{"formula": "AgInP2Se6", "sg": "P-31c", "case": "electrons in the conduction band", "xc": "r²SCAN with spin–orbit coupling", "remark": "The undoped crystal's own electrons and holes change the coefficient by 10 μV/K or more up to 10¹⁸ per cm³ at 900 K, and the second set's often at heavier doping and lower temperature too. Those values hang on the gap, and on giving electrons and holes the same relaxation time. r2SCAN usually makes a gap too narrow. HSE06 gives these bands a gap of 1.42 eV", "300 K Seebeck coefficient when doped to 1e+18 carriers per cubic centimeter [uV/K]": -302, "300 K Seebeck coefficient when doped to 1e+19 carriers per cubic centimeter [uV/K]": -127, "300 K Seebeck coefficient when doped to 1e+20 carriers per cubic centimeter [uV/K]": -36}
{"formula": "Sr2Zn3(PO4)2(TeO3)2", "sg": "P21/c", "case": "holes", "xc": "HSE06 with spin–orbit coupling", "remark": "The holes are so heavy that they may hop rather than move in bands, which the calculation assumes", "900 K Seebeck coefficient when doped to 1e+18 carriers per cubic centimeter [uV/K]": 781, "900 K Seebeck coefficient when doped to 1e+19 carriers per cubic centimeter [uV/K]": 582, "900 K Seebeck coefficient when doped to 1e+20 carriers per cubic centimeter [uV/K]": 383, "900 K Seebeck coefficient when doped to 1e+21 carriers per cubic centimeter [uV/K]": 177}